DFT results

| Crystal | Symmetry | Case | Functional | Remark | Result |
|---|---|---|---|---|---|
| Ag4In5 | - | (100) film, about 10 Å thick, with Au for the outermost In | r²SCAN | doubtful: the cells may differ in a second way, such as a distortion that only some of them made, so their differences needn't come from the stated change | electron work function 4.21 eV |
| Na2TiTeO6 | No. 148 | neutral Ti-on-Te antisite, 40-atom supercell, elemental reference states | r²SCAN | - | ΔE_f -3.08 eV |
| Sc5CSe4 | No. 87 | - | r2SCAN-L | - | electronic DOS in a window of about ±0.4 eV centered on the Fermi energy 0.491 states/eV per atom |
| Ga4Al3P2As5 | No. 1 | - | MS0 | - | calculated widest gap in the density of states around E_F 1.868 eV; calculated HOMO-LUMO energy gap ΔE_HL 1.868 eV |